Ga2Al4As2PSb3 [Pm], Sn-for-Ga substitution (next to 1 As, 1 P and 2 Sb), 1/4 substitution by DFT-PBEsol => lattice constant a 7.268 Å, lattice constant b 4.194 Å, lattice constant c 10.20 Å, mean distance from the doped site to its 4 nearest neighbours 2.713 Å, change in volume per atom 2.399 %
Pt3PdSi4 (platinum palladium silicide) [Pmc2_1] by DFT-PBEsol => density of states within about 0.4 eV of the Fermi level 0.246 states/eV per atom
CrSiTe3, neutral Cr-on-Si antisite defect in a sheet, 30-atom supercell by DFT-r2SCAN (remark: doubtful) => ionization energy 5.33 eV
ZrTi2N3 (zirconium titanium nitride) [Immm] by PET-OMAD-S (machine-learned potential) (remark: without LO-TO splitting) => highest zone-center phonon frequency 587 cm-1
Mg3Cd2Zn3S8 (magnesium cadmium zinc sulfide) [Cmm2] by DFT-PBEsol => formation energy -0.98 eV/atom
Cu-Cd-Sn compound Cu2CdSn [P-6m2], (11-20) surface, film thickness 4.2 Å by DFT-PBE => surface energy 0.76 J/m2
GaAl4As5 [Cm], S substituting for As (next to 3 Al and 1 Ga), 1 in 15 by DFT-PBEsol => substitution energy 0.13 eV
beta-Si3N4 [P6_3/m], (0001) surface, film thickness 5.8 Å by DFT (LDA) => calculated smallest direct gap 2.332 eV; vs lab value: bulk Si3N4 (c (cubic), Fd-3m): band gap 4.8 eV
Cd3ZnS2Se2 [Pmm2] by DFT-r2SCAN => volume 25.5 Å³/atom
YScO3 (yttrium scandium oxide) [P2_1/m], (0 1 0) surface, film thickness 3.7 Å by DFT-PBEsol => electron affinity 1.74 eV
CaHfSi2 (calcium hafnium silicide) [Amm2], (0 1 0) surface, film thickness 4.0 Å by DFT-PBEsol => work function 3.11 eV
B2 ScRu [Pm-3m], Zr substituting for Sc, 12.5% Zr by DFT-r2SCAN => lattice constant a 3.201 Å, mean distance from the doped site to its 8 nearest neighbours 2.762 Å, change in volume per atom 0.705 %
WMo2Ge4Si2 [C2/m], (0 0 1) surface, film thickness 12.5 Å by DFT-PBE => density of states within about 0.2 eV of the Fermi level 0.473 states/eV per atom
Ni-Pt compound NiPt [P-6m2], (11-20) surface, film thickness 8.0 Å by DFT-PBEsol => mean distance to the nearest neighbour 2.477 Å, distance between the film's outermost nuclei 6.625 Å, shortest distance between two atoms 2.406 Å
wurtzite AlN, (11-20) surface, film thickness 4.7 Å by HSE03 => ionization energy 5.99 eV; vs lab value: AlN (P63mc): ionisation energy 9.5 eV (air-exposed epitaxial film, unchanged after sputter and anneal, synchrotron ARUPS)
PtCoO2 delafossite, (11-20) surface, film thickness 5.6 Å by DFT (LDA) => work function 5.04 eV
BN, neutral vacant B site in a sheet, 32-atom supercell by DFT-PBE => net spin moment of the cell 3 μB, largest spin moment on one atom 0.407 μB
α-CuInSe2, (1 1 0) surface, film thickness 8.3 Å by PBE+D3(BJ) (remark: doubtful: it includes the strain energy of another functional's geometry) => surface energy 0.62 J/m2
TiSnO4 (titanium tin oxide) [I-4m2] by rigid-ion Morse (force field) => shear modulus (Hill average) 75.00 GPa, Young's modulus (Hill average) 197.3 GPa, energy of mixing from SnO2 and TiO2 in the I41/amd structure 12.22 meV/atom, Poisson's ratio (Hill average) 0.315, longitudinal speed of sound in a polycrystal 7.325 km/s, transverse speed of sound in a polycrystal 3.805 km/s
PdNiSi4 [R-3m], (11-20) surface, 5.9 Å film by DFT-PBE => work function 4.87 eV
alpha-GaGeTe, neutral Cu in an interstitial position, pure-element reservoirs, 24-atom supercell by MACE-MPA-0 (machine-learned potential) (remark: doubtful: it includes the strain energy of another functional's geometry) => formation energy 0.85 eV
TaWSe4 (tantalum tungsten selenide) [P-6m2], neutral vacant Ta site, 24-atom supercell by r²SCAN+rVV10 => density of states within about 0.4 eV of the Fermi level 0.266 states/eV per atom
InAlP2 (indium aluminum phosphide) [P3m1], (11-20) surface, film thickness 6.0 Å by DFT (LDA) => electron affinity 4.69 eV
SrSi2 (strontium silicide) [P4_332], (0 0 1) surface, film thickness 9.7 Å by PET-OMAD-S (machine-learned potential) => surface energy 0.81 J/m2